Calculated properties

[DFT-r2SCAN] wurtzite BeO [P63mc], Au migration by the interstitial mechanism, path: the lowest for long-range travel within one plane, charge +1 (remark: a rival form or path lies close; not checked against measurements): lowest principal value of the elastic dipole difference, saddle point minus orientation-averaged ground state (positive = expansive) = -6.5 eV, middle eigenvalue of ΔP = P_saddle − ⟨P_ground state⟩, with ⟨ ⟩ the average over orientations (positive for lattice expansion) = 2.3 eV, ΔP_max, largest principal elastic dipole of the transition state after subtracting the orientation-averaged ground-state dipole (positive for dilatation of the crystal) = 12.6 eV